Computed values

At the r2SCAN+U, with HSE06's ε∞ level, Cr4Ti5GeO18 (space group P-1) shows a maximum zone-center phonon frequency with LO-TO splitting of 851 cm-1 and a birefringence in the static limit of 1.88.
At the r2SCAN+U, with HSE06's ε∞ level, VCrO$_4$ (space group C2/m, #12) shows a maximum zone-center phonon frequency with LO-TO splitting of 971 cm-1 and a birefringence in the static limit of 7.72.
At the r2SCAN+U, with HSE06's ε∞ level, V$_5$MnO$_{12}$ (space group P2/c, #13) shows a maximum zone-center phonon frequency with LO-TO splitting of 895 cm-1 and a maximum principal refractive index n$_{max}$ of 2.98.
At the r2SCAN+U, with HSE06's ε∞ level, V$_2$CrAlO$_8$ (space group P$\bar{1}$, #2) shows a maximum zone-center phonon frequency with LO-TO splitting of 1022 cm-1 and a birefringence in the static limit of 3.70.
According to r2SCAN+rVV10, with PBEsol+U's ε∞, Mn$_2$Sb$_2$S$_5$ (space group C2/m, #12) has a maximum zone-center phonon frequency with LO-TO splitting of 281 cm-1 and a maximum principal refractive index n$_{max}$ of 4.75.
According to r2SCAN+U, with HSE06's ε∞, MoTiGdNaO$_6$ (space group P2$_1$, #4) has a maximum zone-center phonon frequency with LO-TO splitting of 772 cm-1 and a maximum principal refractive index n$_{max}$ of 2.69.
According to r2SCAN, with HSE06's ε∞, Ti$_2$AgGdO$_6$ (space group Cmc2$_1$, #36) has a maximum zone-center phonon frequency with LO-TO splitting of 849 cm-1.
According to r2SCAN+U, with HSE06's ε∞, ordered TiTa$_{0.5}$Nb$_{0.5}$O$_4$ (space group P1, #1) has a maximum zone-center phonon frequency with LO-TO splitting of 838 cm-1.